Simulation summary

With HSE06, we obtain for trigonal AlGa₂SbAs₂ (space group P3m1) (under biaxial strain of +2% in the (101̄0) plane) (remark: doubtful: the step to a band edge, which was taken from another method's bands, may not hold here) a computed smallest direct gap of 0.168 eV.
With PBEsol, we obtain for trigonal CdZnO₂ (space group P3m1) (under uniaxial strain of -1% in the [0001] direction) a volume of 13.8 Å³/atom.
Calculations on hexagonal WNb₃S₈ (space group P6̄m2) with LDA yield a computed band gap of 0.00 eV.
With PBEsol, we obtain for NaGaTe2 (space group I4/mcm) (on the lattice of NaInTe2) (remark: doubtful: the gap is so narrow that the bands may be inverted) a hole mass (harmonic mean over directions) of 0.484 m_e.